DFT results

formula	symmetry	case	method	formation energy with Fermi level at valence band top (charge +1) [eV]	formation energy with Fermi level at valence band top (charge 0) [eV]	formation energy with Fermi level at valence band top (charge -1) [eV]
monoclinic SiS2 (silicon disulfide)	#14	substitutional F on the S site, crystallographic site 4e at (0.25, 0.14, 0.49), synthesis conditions most favoring the defect	r2SCAN+rVV10 with HSE06 band edges	-0.31	1.81	4.36